We ran r2SCAN+rVV10 on ZnGaAlTe₄ (I4̄, tetragonal) and found that its main component Vzz of the EFG tensor at Zn is 0.25 ×10²¹ V/m², its (Vxx − Vyy)/Vzz at the Zn site is 0.00, its magnitude of CQ(Zn) is 0.736 MHz, its highest pure quadrupole resonance frequency of zinc is 0.221 MHz, its main component Vzz of the EFG tensor at Ga is 0.21 ×10²¹ V/m² and its (Vxx − Vyy)/Vzz at the Ga site is 0.00.
We ran r2SCAN+rVV10 on ZrGeTe₃Se (Cmc2₁, orthorhombic) and found that its main component Vzz of the EFG tensor at Zr is -3.34 ×10²¹ V/m², its (Vxx − Vyy)/Vzz at the Zr site is 0.07, its magnitude of CQ(Zr) is 14.2 MHz, its highest pure quadrupole resonance frequency of zirconium is 4.26 MHz, its main component Vzz of the EFG tensor at Ge is -11.9 ×10²¹ V/m² and its (Vxx − Vyy)/Vzz at the Ge site is 0.11.
We ran r2SCAN+rVV10 on C₈H₆N₄OS (P1̄, triclinic) and found that its main component Vzz of the EFG tensor at O is 16.4 ×10²¹ V/m², its (Vxx − Vyy)/Vzz at the O site is 0.21, its magnitude of CQ(O) is 10.1 MHz, its highest pure quadrupole resonance frequency of oxygen is 3.02 MHz, its main component Vzz of the EFG tensor at S is -18.1 ×10²¹ V/m² and its (Vxx − Vyy)/Vzz at the S site is 0.23.
When Y5Bi4Te (I4/m) is calculated with r2SCAN+rVV10, the main component Vzz of the EFG tensor at Bi is -2.85 ×10²¹ V/m², the (Vxx − Vyy)/Vzz at the Bi site is 0.26, the magnitude of CQ(Bi) is 29.1 MHz, the highest pure quadrupole resonance frequency of bismuth is 4.82 MHz, the main component Vzz of the EFG tensor at Te is -0.56 ×10²¹ V/m² and the (Vxx − Vyy)/Vzz at the Te site is 0.00.
When La₆BiAs₄ (Cmcm, orthorhombic) is calculated with r2SCAN+rVV10, the main component Vzz of the EFG tensor at Bi is -20.2 ×10²¹ V/m², the (Vxx − Vyy)/Vzz at the Bi site is 0.76, the magnitude of CQ(Bi) is 206 MHz and the highest pure quadrupole resonance frequency of bismuth is 32.6 MHz.
We ran r2SCAN+rVV10 on LaGaTe₂ (R3̄m, rhombohedral) and found that its main component Vzz of the EFG tensor at La is 0.111 ×10²¹ V/m², its (Vxx − Vyy)/Vzz at the La site is 0.00, its magnitude of CQ(La) is 0.555 MHz, its highest pure quadrupole resonance frequency of lanthanum is 0.119 MHz, its main component Vzz of the EFG tensor at Ga is 0.39 ×10²¹ V/m² and its (Vxx − Vyy)/Vzz at the Ga site is 0.00.
We ran r2SCAN+rVV10 on Ba₃TiS₅ (I4/mcm, tetragonal) and found that its main component Vzz of the EFG tensor at Ti is -1.34 ×10²¹ V/m², its (Vxx − Vyy)/Vzz at the Ti site is 0.00, its magnitude of CQ(Ti) is 7.98 MHz and its highest pure quadrupole resonance frequency of titanium is 1.71 MHz.
We ran DFT (r2SCAN) on BaAg₃In₄ (P4/mmm, tetragonal) and found that its main component Vzz of the EFG tensor at Ba is 5.33 ×10²¹ V/m², its (Vxx − Vyy)/Vzz at the Ba site is 0.00, its magnitude of CQ(Ba) is 30.4 MHz, its highest pure quadrupole resonance frequency of barium is 15.2 MHz, its main component Vzz of the EFG tensor at In is -5.43 ×10²¹ V/m² and its (Vxx − Vyy)/Vzz at the In site is 0.99.